Simulation summary

formula  symmetry  case  theory  remark  result
a single Y adatom on Al(111)  -  -  r²SCAN+rVV10  this method missed its lab check on metal adatoms  adsorption energy from the free atom (negative if bound) -3.720 eV
H-decorated Au_Si near the (001) Si–SiO₂ interface  -  at a depth of 3.6 Å in the Si from interface 1  HISS  one site in one model; not checked against measurements  passivation reaction energy (negative if exothermic) exchanging atoms with H2 molecules (Fermi level at mid-gap of Si) -0.26 eV
single Co adatom on Cu(111) with 0.25 ML Bi substituted into the top layer  -  -  RPBE  not checked against measurements; the added element's arrangement is assumed  hopping diffusion barrier in the easiest direction 0.456 eV; barrier for exchange with a surface atom 0.616 eV
alpha-cristobalite SiO₂ (101) surface, single silanol coverage 4.9 /nm²  -  reaction O-Si(OEt)3* + H2O + H2O → O-Si(OH)(OEt)2* + EtOH + H2O (co-reactant's ligand exchange; following O-H* + Si(OEt)4 → O-Si(OEt)3* + EtOH; the grafted Si is bonded to one O of the surface), A = 1.63 nm² per surface cell  HSE06-D3(BJ)//r²SCAN+rVV10  r2SCAN+rVV10 missed its lab check on barriers; a lower path may exist  activation barrier (from the adsorbed state) 1.62 eV; transition-state energy (relative to the separated reactants) 0.43 eV; reverse barrier (from the adsorbed products) 0.78 eV; overall barrier (largest rise from any state to a later one, desorption included) 1.62 eV
gaseous PO  -  name: phosphorus monoxide  G0W0@ωB97X-D3(BJ)//ωB97X-D3(BJ)  not checked against measurements  binding energy of occupied level 7 (counted from the highest, with levels of like energy grouped) 18.6 eV; binding energy of occupied level 8 (counted from the highest, with levels of like energy grouped) 31.2 eV
solid Y(C13H28N3)3 (C13H28N3 has SMILES CC(C)N=C([N-]C(C)C)N(C(C)C)C(C)C)  -  molecular crystal, space group P21/c, 4 formula units per primitive cell, hypothetical packing copied from the Ce analogue  rev-vdW-DF2  -  density 1.135 g/cm³; lattice constant along the unique axis 19.643 Å
F/NH-terminated a-Si₃N₄ (4.3 F/nm², 4.3 NH/nm²)  -  etch step (*N)3SiF + HF(g) + HF(g) → (*N)2SiF2 + *NH + HF(g) (HF breaking the Si-N back bond, with a second HF as the proton's relay), at the Si atom initially bonded to one F (1.58 Å) and three N (1.73, 1.77, 1.80 Å), 1.80 Å bond cleaved, 1.16 nm² surface cell  r²SCAN+rVV10  this method missed its lab check on barriers; a lower path may exist; its edge-sharing tetrahedra may be unusually reactive; one patch of a glass that a learned potential made; one site of one small amorphous model; the surface is metastable, as it has a lower form  activation barrier (from the adsorbed state) 1.34 eV; transition-state energy (relative to the separated reactants) 0.15 eV; reverse barrier (from the adsorbed products) 2.92 eV
amorphous Ga-Zn mixed oxide with a molar Ga-to-Zn ratio of 2:1  -  O atom (bonded to 2 Ga and 1 Zn; 3.62 Å from the defect) at an O vacancy holding two H (charge +2; as one H on metal and a hydroxyl; the missing O was bonded to 2 Ga and 1 Zn; nearest metals Zn at 1.7 Å, Ga at 1.8 Å, Ga at 3.1 Å, Ga at 3.3 Å and Ga at 3.3 Å)  HSE06 on r²SCAN geometries  such values missed their lab check; a learned potential made the glass; includes a lasting rearrangement of the glass  quadrupole coupling C_Q of ¹⁷O 3.33 MHz
wurtzite AlN  -  O_N-O_N pair, charge -1, spin 1/2, about C1 symmetry, nucleus: O with 3 Al at 1.80 to 1.91 Å, part of the defect, 1.91 Å from the atom with the most spin  PBEsol on HSE06 geometries  this charge is never the stable one  isotropic ¹⁷O hyperfine coupling a -14.7 MHz; axial ¹⁷O hyperfine coupling b (A∥ = a + 2b) -4.11 MHz; quadrupole coupling eQVzz/h of ¹⁷O 2.64 MHz; net spin on the atom (in its Voronoi cell) 0.027 electrons
Cd-S bond oxidation in an aqueous medium with H₂O₂ as the oxidizing agent (CdS represented by a Cd(OH)(H₂O)₂-SH cluster)  -  3 addl. explicit H2O, 1 M etchant, alt. path (not lowest found), stepwise oxidation  LC-ωPBE-D3(BJ)/SMD//B3LYP-D4  this method missed its lab check; a structure keeps a stray imaginary mode; the metal has fewer neighbors than in many solids, so may react far more easily than its film; the metal may hold too few waters; ωB97M-V's barriers on metals are below measured ones  Gibbs energy barrier at 25 °C (largest rise from the reactants or any minimum reached first) 160.3 kJ/mol
hydroxylated (1̄11) surface of monoclinic HfO₂ (2.3 terminal OH/nm², 2.3 bridging OH/nm², 2.3 H₂O/nm²)  -  Cl atom (bonded to Si, and to Hf of the surface; accepting an H bond from O) of intact adsorbed SiMe3Cl, adsorption density 0.76 nm⁻²  PBEsol ΔSCF on r²SCAN+rVV10 geometries  its lab check passed, but had no case like this  core-level Cl 2p3/2 binding energy (from the vacuum level of the adsorbate-free surface, calibrated to one measured line) 204.93 eV
a-InGaZnO (In:Ga:Zn = 1:3:6)  -  Zn atom (neighbours O at 1.93, 1.93, 2.07 and 2.09 Å; nearest metal Zn at 2.71 Å; 3.06 Å from the defect) at interstitial H (charge +1; as a hydroxyl; nearest metals Zn at 2.5 Å, Ga at 2.7 Å, In at 2.8 Å, Zn at 3.0 Å and Zn at 3.1 Å)  LAK on r²SCAN geometries  such values missed their lab check; a learned potential made the glass  quadrupole coupling C_Q of ⁶⁷Zn 36.3 MHz; field-gradient asymmetry η 0.79
Si(100)-(2×1), with one F on each dimer atom  -  etch step Cl2(g) → Cl (on a further Si and a further Si) + Cl (on the site's own Si), with the surface's Si-Si parted (the first reaction of Cl2 near the Si-Si back bond of (*Si)2SiF2; once the site has reacted with 1 F2), 1.18 nm² cell  HSE06-D3(BJ)//r²SCAN+rVV10  not checked against measurements  adsorption energy before reaction (negative if bound) -0.21 eV; reaction energy (from the separated reactants to the product) -1.13 eV
dimerized 2×1 (100) surface of Si₀.₅Ge₀.₅ with one hydrogen atom chemisorbed on each dimer atom  -  band of the antisymmetric deformation of CH3 bonded to N (the lower in wavenumber of 2 such; 2 modes per cell) at the reacting site after the step Si-H* + Hf(NEtMe)4 → Si-Hf(NEtMe)3* + HNEtMe, in-plane cell area of 1.2 nm²  rev-vdW-DF2  one random arrangement of the alloy; the product may have lower forms  harmonic wavenumber (intensity-weighted mean) 1391 cm-1
uncovered (0001) face of ruthenium  -  gain peak (mostly the C-H stretch of CH3 bonded to C; the higher in wavenumber of 2 such) in the infrared difference spectrum (after less before, reacting groups only, field normal to the surface, 20 cm-1 line width) of the step AlMe2(OiPr) → AlMe(OiPr)* + Me*, in-plane cell area of 1.0 nm²  r²SCAN+rVV10  such values missed their lab check in r2SCAN+rVV10; the product may have lower forms  harmonic wavenumber 3043 cm-1
H at an interstitial site in a-InGaZnO₄  -  EF at CBM, ½H₂ as reference state, 168-atom structure no. 8  HISS  a learned potential made the glass; not checked against measurements  formation energy at the most stable site (charge -1, counting only the hydride at -1) 0.45 eV
amorphous In-Ga-Zn oxide (In:Ga:Zn = 2:3:1)  -  Ga atom (bonded to 4 O; 3.90 Å from the defect) at interstitial H (charge -1; as a hydroxyl; nearest metals Zn at 2.3 Å, Ga at 2.5 Å, In at 2.7 Å, In at 3.0 Å and Ga at 3.1 Å)  LAK on r²SCAN geometries  such values missed their lab check; a learned potential made the glass; it may ionize in a larger cell; metals trap two of the electrons, and in HSE06 such forms are almost never as stable as charge +1; includes a lasting rearrangement of the glass  quadrupole coupling C_Q of ⁷¹Ga -13.1 MHz
β-Ga₂O₃  C2/m  Li_Ga-Si_Ga pair, charge 0, spin 1/2, on the Ga site with 4 O at a mean 1.84 Å and the Ga site with 4 O at a mean 1.84 Å, about C1 symmetry, nucleus: O with 2 Ga at 1.89 to 2.01 Å and 1 Li at 1.99 Å, with the most spin  HSE06  -  net p spin on the atom (in its PAW sphere) 0.677 electrons
W  Im3̄m  iridium replacing tungsten at the 71-degree mixed (1/2)⟨111⟩ dislocation, dislocation with b = 1/2⟨111⟩ lying along ⟨111⟩ in the (110) slip plane, defect–image distance 8.2 Å along the line  r²SCAN on PBEsol geometries  this method missed its lab check  binding energy to the dislocation (positive if they attract) 1.31 eV
Ge-Si bond oxidation in an aqueous medium with H₂O₂ as the oxidizing agent (SiGe represented by a GeH(OH)₂-SiH₃ cluster)  -  3 additional explicit water molecules, 1 M etchant, stepwise oxidation  ωB97M-V/SMD//B3LYP-D4  this method missed its lab check; the change with temperature is unreliable; ωB97M-V's barriers for Ge and SiGe are far above those from measured etch rates  log10 of the Eyring rate per bond in s⁻¹ (80 °C, 1 mol/L of etchant) -0.7
gas-phase protolysis Ni(EtCp)2 + HCOOH → Ni(EtCp)(HCOO) + EtCpH  -  EtCpH: 1-ethylcyclopentadiene  transition-state theory with Eckart tunneling on ωB97M-V//ωB97X-D3(BJ)  this method missed its lab check on rates  log10 of the rate constant in cm³ molecule⁻¹ s⁻¹ (100 °C, high-pressure limit) -23.5; log10 of the rate constant in cm³ molecule⁻¹ s⁻¹ (200 °C, high-pressure limit) -21.9; log10 of the rate constant in cm³ molecule⁻¹ s⁻¹ (300 °C, high-pressure limit) -20.7; log10 of the rate constant in cm³ molecule⁻¹ s⁻¹ (400 °C, high-pressure limit) -19.8
clean anatase TiO₂(101) surface  -  C atom (bonded to H, 2 C and Mg; one of 2 alike) of intact adsorbed MgCp2, adsorption density 0.86 nm⁻²  r²SCAN+rVV10  partly dissociated, with a bond stretched by over 18%  bond length C-H 1.09 Å; shortest bond length C-C 1.41 Å; longest bond length C-C 1.44 Å; bond length C-Mg 2.26 Å; height above the adsorbate-free surface's top heavy atom 2.4 Å
Cu substituting for Si at the coincidence interface of tetragonal MoSi₂(110) with bcc Ta(110)  -  one solute atom per 1.06 nm², with Ta strained 1.4% and -3.1% to fit a 3:7 surface-cell match at 24.7° rotation  RPBE  not checked against measurements; an idealized interface, with no sites tried inside the Ta  segregation energy from a substitutional site in bulk MoSi2 (negative if bound) (most stable site) -0.17 eV
Ti  P6₃/mmc  decohesion between adjacent (112̄0) planes, cleaved between atomic layers spaced 1.47 Å apart  PBEsol on rescaled r²SCAN geometries  not checked against measurements; may be of another magnetic state; in r2SCAN the structure is unstable, or nearly so, even before it's strained  peak traction (in rigid separation, estimated at r2SCAN's peak opening) 20.7 GPa
Rh(CH₂CHCH₂)(CO)₂(ads) → Rh(CH₂CCH₂)(CO)₂(ads) + H(ads) on Si-terminated RhSi(011), MnP structure with axes b < a < c, at an I precoverage of 7.6 nm⁻²  -  in-plane cell area 1.58 nm²  rev-vdW-DF2  this method missed its lab check on clean surfaces' barriers  energy of the transition state relative to the gas-phase reactant 2.42 eV
wet-chemical oxidation of the Ge-H bond in a Ge(SiH₃)₂(OH)-H cluster representing SiGe by aqueous HO₂⁻  -  one-step oxidation pathway at c_etchant = 1 M, model with 3 additional explicit H₂O  PBE0-D3(BJ)/SMD//B3LYP-D4  this method missed its lab check  Gibbs energy of the reactant complex relative to the separated reactants (25 °C) 19.5 kJ/mol; Gibbs energy of the transition state relative to the separated reactants (Ge-O forms, H-O forms, Ge-H breaks, O-O breaks and H transfer, 25 °C) 96.8 kJ/mol; Gibbs energy of the product complex relative to the separated reactants (25 °C) -358.0 kJ/mol
reactant complex of the gas-phase silylation Ni(acac)2 + SiH2Cl2 → Ni(SiHCl2)(acac) + Hacac  -  triplet; Hacac: acetylacetone (enol), acac: acetylacetonate  ωB97X-V  -  H-O distance (bond that the reaction forms) 2.67 Å; H-O Mayer bond order (bond that the reaction forms) 0.00
an O vacancy with added N near the interface of monoclinic HfO2(001) on amorphous SiO2  -  0.5 Å into the monoclinic HfO2 from interface 2  HISS  one site in one model; includes a wider rearrangement of the stack; not checked against measurements  binding energy (positive if bound) relative to a free N atom (charge +2 before and after) 1.10 eV; binding energy (positive if bound) relative to a free N atom (charge +1 before and after) 3.36 eV; binding energy (positive if bound) relative to a free N atom (Fermi level at the VBM of monoclinic HfO2) 1.10 eV; binding energy (positive if bound) relative to a free N atom (Fermi level at mid-gap of monoclinic HfO2) 5.14 eV
gas-phase dissociative ionization e⁻ + CoFCl(tmeda) → CoCl(tmeda)⁺ + F + 2 e⁻  -  tmeda: tetramethylethylenediamine  B2GP-PLYP-D3(BJ)//ωB97X-D3(BJ)  not checked against measurements  thermochemical threshold energy at 0 K 10.59 eV
4H-SiC  -  Mg_Si-Si_C pair, 4H polytype, charge +3, spin 1/2, on the quasi-cubic site of C and the quasi-cubic site of Si, about Cs symmetry, nucleus: C with 4 Si at 1.91 to 1.93 Å and 1 Mg at 2.52 Å, 1.91 Å from the atom with the most spin, mean of 2 alike  r²SCAN on HSE06 geometries  in a test radical the isotropic part was over 25% off the all-electron value  isotropic ¹³C hyperfine coupling a 21.0 MHz; axial ¹³C hyperfine coupling b (A∥ = a + 2b) 3.45 MHz
Rh  Fm-3m  adsorbed atomic F on the (111) surface, unreconstructed, with the B step (close-packed, with a triangular microfacet), on the vicinal (332) surface with terraces 12.3 Å wide, one F per 8.0 Å of step, with F in the terrace's middle, in an fcc hollow, bonded to 3 Rh of the terrace  PBEsol  -  height above the unrelaxed terrace 1.53 Å; shortest F-Rh distance 2.21 Å
clean Ni(111) single-crystal surface  -  ordered monolayer of the phosphonic acid C18H39O3P (R-PO(OH)2 → RPO3H* + ½ H2, R = octadecyl)  optB88-vdW on rev-vdW-DF2 geometries  this kind of calculation missed its lab check  packing density with the lowest energy per molecule (out of 3.21, 3.85 and 4.81) 3.21 molecules/nm²